Simulation summary

When the reaction Ru(dmbd)(CO)3 → Ru(dmbd)(CO)3* (between the inhibitors; Ru(dmbd)(CO)3 = tricarbonyl(2,3-dimethylbutadiene)ruthenium) at a full inhibitor layer of pyridine (bound by pyridine → pyridine*; 2.5 per nm²) on clean ruthenium (0001) surface (1.57 nm² surface unit cell) is calculated with r2SCAN+rVV10 (remark: not checked against measurements; other bonds change too; the inhibitors move aside, over an unknown barrier), the reaction energy (from the separated reactants to the adsorbed products) is -2.82 eV.
We ran r2SCAN+rVV10//rev-vdW-DF2 on CHOH* dissociation to HCO* + H* at the (0001) surface of cobalt (remark: not checked against measurements) and found that its reaction energy (each species adsorbed separately) is -0.70 eV.
We ran RPBE//rev-vdW-DF2 on the reaction SiCl(CH3)2* → SiClCH3* + CH3* on Ir(111) (remark: not checked against measurements) and found that its reaction energy (each species adsorbed separately) is -0.24 eV.
When the reaction Ru(dmbd)(CO)3 → Ru(dmbd)(CO)2* + CO (Ru(dmbd)(CO)3 = tricarbonyl(2,3-dimethylbutadiene)ruthenium) at a full inhibitor layer of butylphosphonic acid (bound by BuPO3H2 + OH* → PC4H10O3* + H2O; 3.4 per nm²), less one molecule per cell, on a-SiO₂ with a surface OH coverage of 4.1 per nm² (1.45 nm² surface unit cell) is calculated with ωB97M-V//r2SCAN+rVV10 (remark: not checked against measurements; a spectator ligand has slipped on or left its metal; one patch of a glass that a learned potential made; the slab has a lower form), the reaction energy (from the separated reactants to the separated products) is 1.54 eV.
We ran rev-vdW-DF2 on the reaction MoCp2* → Mo(cyclo[CCHCHCHCH])(Cp)* + H* on Mo(111) (remark: this method puts whole depositions too far uphill) and found that its reaction energy (each species adsorbed separately) is -0.19 eV.
When the reaction Si-C + HF → Si-F + H-C of one molecule with one Si-C bond in a-SiCN:H with 39 at.% H (modeled as Si₃₆N₂₂C₂₈H₅₄) (minimum encountered when sampling such bonds) is calculated with r2SCAN on r2SCAN+rVV10 geometries (remark: the same calculation in r2SCAN+rVV10 missed its lab check on reaction energies; the glass is a bond-switching model), the reaction energy (from the free gas and the empty glass, negative if favourable) is -2.54 eV.
We ran optB88-vdW//r2SCAN+rVV10 on the reaction [I]* + HfCp(NMe2)3 → NMe2* + [I]Hf(C5H5)(NMe2)2 (HfCp(NMe2)3 = (cyclopentadienyl)tris(dimethylamido)hafnium) at a full inhibitor layer of iodoethane (bound by EtI → C2H5* + I*; 1.7 per nm²) on a-HfO₂ with a surface OH coverage of 6.7 per nm² (1.19 nm² surface unit cell) (remark: not checked against measurements; one patch of a glass that a learned potential made) and found that its reaction energy (from the separated reactants to the adsorbed products) is -1.12 eV.
We ran optB88-vdW//r2SCAN+rVV10 on the reaction [C4H7O]* + Mo(NtBu)2(NMe2)2 → NMe2* + [C4H7O]Mo(NtBu)2(NMe2)* (Mo(NtBu)2(NMe2)2 = bis(tert-butylimido)bis(dimethylamido)molybdenum) at a full inhibitor layer of butanal (bound by butanal → C4H7O* + ½ H2; 4.0 per nm²), less one molecule per cell, on clean tungsten (110) surface (1.48 nm² surface unit cell) (remark: not checked against measurements) and found that its reaction energy (from the separated reactants to the adsorbed products) is -0.44 eV.
We ran rev-vdW-DF2 on the fragmentation of the adsorbed aluminum amidinate Al(Me-amd)(CH₃) into Al(Me-amd)* + CH₃* on Al₃Sc(111) terminated by a layer of aluminum and scandium atoms (Me-amd: N,N'-dimethylacetamidinate) (remark: this method puts whole depositions too far uphill) and found that its reaction energy (each species adsorbed separately) is 0.39 eV.
We ran RPBE//r2SCAN+rVV10 on the reaction Si2H5* + H* → SiH2* + SiH4(g) (elimination from an adsorbed fragment; the group's SiH3 leaves with the other site's H) at neighbouring atoms of two dimers in one row (Ge-Si2H5 and Ge-H) on otherwise hydrogen-covered silicon (001)-(2×1) surface (surface cell area 2.36 nm²) (remark: not checked against measurements) and found that its reaction energy (to the separated products) is 0.73 eV, its reaction energy (to the adsorbed products, before desorption) is 0.92 eV and its desorption energy of the gaseous product is -0.20 eV.
When the loss of one N(CH₃)₂ ligand from Al(N(CH₃)₂)3Cl* to form Al(N(CH₃)₂)2Cl* + N(CH₃)₂* on the aluminum/nickel-terminated NiAl(110) facet is calculated with r2SCAN+rVV10//rev-vdW-DF2 (remark: this method puts whole depositions too far uphill), the reaction energy (each species adsorbed separately) is -0.57 eV.
We ran r2SCAN+rVV10//rev-vdW-DF2 on the decomposition of chemisorbed or physisorbed TiBr₂ to surface-bound TiBr and Br on N/Ti-terminated TiN(100) (remark: this method puts whole depositions too far uphill) and found that its reaction energy (each species adsorbed separately) is 1.21 eV.
When CH₂CCHC* dissociation to CHCCHC* + H* at the (111) surface of nickel is calculated with r2SCAN+rVV10//rev-vdW-DF2 (remark: not checked against measurements), the reaction energy (each species adsorbed separately) is -0.30 eV.
When the decomposition of chemisorbed or physisorbed AlH(CH₃)₂ to surface-bound Al(CH₃)₂ and H on Al/Co-terminated CoAl(110) is calculated with r2SCAN+rVV10//rev-vdW-DF2 (remark: this method puts whole depositions too far uphill; the slab's lower magnetic state isn't used), the reaction energy (each species adsorbed separately) is 0.01 eV.
We ran ωB97M-V//r2SCAN+rVV10 on the reaction [C6H4N3]* + Mo(CO)6 → [C6H4N3]Mo(CO)5* + CO at a full inhibitor layer of benzotriazole (bound by benzotriazole + NH2* → C6H4N3* + NH3; 3.4 per nm²), less one molecule per cell, on amorphous Si3N4 with 4.3 NH2 and 4.3 NH per nm² (1.16 nm² cell) (remark: not checked against measurements; its edge-sharing tetrahedra may be unusually reactive; one patch of a glass that a learned potential made; the slab has a lower form) and found that its reaction energy (from the separated reactants to the adsorbed products) is 0.14 eV.
When RhF₅* dissociation to RhF₄* + F* at the (111) surface of rhodium is calculated with r2SCAN+rVV10//rev-vdW-DF2 (remark: this method puts whole depositions too far uphill; the slab's lower magnetic state isn't used), the reaction energy (each species adsorbed separately) is -0.82 eV.